W2FeB2 (P4/mbm), [001] axis strained uniaxially by +0.5% | LDA | volume 10.1 A^3/atom
Mg2SiGeO6 (P1), +1.5% uniaxial strain along [001] | r2SCAN | electron effective mass m* 0.43 m0
PbSrSc4O8 (P-31m) | DSH | theoretical lowest direct band-gap energy E_dir 5.559 eV
Sc2Pd6B (Fm-3m) | SevenNet-0 (machine-learned potential) | enthalpy of formation -0.83 eV/atom